Computed values

LaLu3S4 in Pm-3m, no. 221 | SevenNet-0 (machine-learned potential) | minimum optical phonon frequency ω_min at the Γ point (imaginary modes negative): 60.84 cm-1
ordered Ba0.5Sr0.5Hf0.5Ti0.5O3 in Pmmm, no. 47, uniaxial strain ε = -3% along [001] | DFT-PBEsol | longest O–neighbour distance in the first coordination sphere: 2.049 Å | ⟨ε_⊥⟩: 0.800 %
Ti3VO8 in Cmmm, no. 65, under biaxial strain of +1.2% in the (001) plane | MACE-MPA-0 (machine-learned potential) | atomic volume: 10.8 Å³/atom
Pt2Te2SeS in Pm | PW91 (remark: doubtful: it includes the strain energy of another functional's geometry) | E_f: -0.36 eV per atom